According to DFT-PBEsol, Ge11C (space group P3m1) has an electronic density of states near the Fermi level (within about 0.4 eV) of 0.092 states/eV per atom.
According to DFT-PBEsol, Ag3AuCu2Sn2 (space group Amm2) ((001) in-plane biaxial strain of -0.75%) has a cell length a of 4.562 Å, a unit cell dimension b of 5.874 Å, a c-axis lattice parameter of 10.06 Å, a density of 10.91 g/cm³, an average nearest-neighbor distance of 2.770 Å and a minimum first-shell distance around Cu of 2.656 Å.
At the DFT (LDA) level, TaWS2Se2 (space group P3m1) (at 1.5 GPa) shows an electronic density of states near the Fermi level (within about 0.2 eV) of 0.439 states/eV per atom.
At the PET-OMat-S (machine-learned potential) level, Rh4SnAs (space group R-3m) shows a min. optical phonon freq. at Γ (imag. as negative) of 80.66 1/cm.